DFT results

crystal & space group & method & result & measured \\
\hline
ZnSc$_2$O$_4$ & No. 227 & r²SCAN & average linear TEC at T = 100 K 2.0 10⁻⁶/K; average linear TEC at T = 200 K 5.3 10⁻⁶/K; average linear TEC at T = 300 K 7.1 10⁻⁶/K; average linear TEC at T = 400 K 7.9 10⁻⁶/K; average linear TEC at T = 500 K 8.4 10⁻⁶/K; average linear TEC at T = 700 K 8.8 10⁻⁶/K & - \\
alpha-copper indium diselenide & - & r²SCAN & average linear TEC at T = 100 K 5.1 10⁻⁶/K; average linear TEC at T = 200 K 8.1 10⁻⁶/K; average linear TEC at T = 300 K 8.8 10⁻⁶/K; average linear TEC at T = 400 K 9.1 10⁻⁶/K; average linear TEC at T = 500 K 9.3 10⁻⁶/K; average linear TEC at T = 700 K 9.4 10⁻⁶/K & linear thermal expansion coefficient 6.6 10⁻⁶/K \\
Nb$_{10}$Si$_6$C & No. 162 & r²SCAN & average linear TEC at T = 100 K 3.1 10⁻⁶/K; average linear TEC at T = 200 K 5.4 10⁻⁶/K; average linear TEC at T = 300 K 6.3 10⁻⁶/K; average linear TEC at T = 400 K 6.7 10⁻⁶/K; average linear TEC at T = 500 K 6.9 10⁻⁶/K; average linear TEC at T = 700 K 7.1 10⁻⁶/K & - \\
ZrMoP & P-62m & r²SCAN & average linear TEC at T = 1000 K 7.7 10⁻⁶/K; average linear TEC at T = 1300 K 7.7 10⁻⁶/K & - \\
SrBiO$_3$ & No. 14 & r²SCAN & average linear TEC at T = 1000 K 12.3 10⁻⁶/K & - \\
cobalt digermanide & No. 64 & r²SCAN & average linear TEC at T = 100 K 7.7 10⁻⁶/K; average linear TEC at T = 200 K 11.6 10⁻⁶/K; average linear TEC at T = 300 K 12.7 10⁻⁶/K; average linear TEC at T = 400 K 13.1 10⁻⁶/K; average linear TEC at T = 500 K 13.4 10⁻⁶/K; average linear TEC at T = 700 K 13.6 10⁻⁶/K & - \\
chalcopyrite GaSb$_{0.5}$As$_{0.5}$ & - & r²SCAN+rVV10 & average linear TEC at T = 1000 K 6.9 10⁻⁶/K; average linear TEC at T = 1300 K 6.9 10⁻⁶/K & - \\
Hf2ZrN2 & R-3m & r²SCAN & average linear TEC at T = 1000 K 7.5 10⁻⁶/K; average linear TEC at T = 1300 K 7.6 10⁻⁶/K & - \\
B4C & Cm & r²SCAN & average linear TEC at T = 200 K 0.9 10⁻⁶/K; average linear TEC at T = 300 K 2.3 10⁻⁶/K; average linear TEC at T = 400 K 3.5 10⁻⁶/K; average linear TEC at T = 500 K 4.3 10⁻⁶/K; average linear TEC at T = 700 K 5.3 10⁻⁶/K; average linear TEC at T = 1000 K 6.0 10⁻⁶/K & B4C (R-3m): linear thermal expansion coefficient 4.5 10⁻⁶/K (average) \\
aluminum tetraoxycarbide & No. 36 & r²SCAN & average linear TEC at T = 1000 K 4.4 10⁻⁶/K; average linear TEC at T = 1300 K 4.5 10⁻⁶/K & - \\
InGa7Sb8 & F-43m & r²SCAN+rVV10 & average linear TEC at T = 100 K 3.6 10⁻⁶/K; average linear TEC at T = 200 K 6.0 10⁻⁶/K; average linear TEC at T = 300 K 6.6 10⁻⁶/K; average linear TEC at T = 400 K 6.9 10⁻⁶/K; average linear TEC at T = 500 K 7.0 10⁻⁶/K; average linear TEC at T = 700 K 7.1 10⁻⁶/K & - \\
TaRu$_7$ & No. 187 & r²SCAN & average linear TEC at T = 100 K 4.1 10⁻⁶/K; average linear TEC at T = 200 K 6.1 10⁻⁶/K; average linear TEC at T = 300 K 6.6 10⁻⁶/K; average linear TEC at T = 400 K 6.8 10⁻⁶/K; average linear TEC at T = 500 K 7.0 10⁻⁶/K; average linear TEC at T = 700 K 7.1 10⁻⁶/K & - \\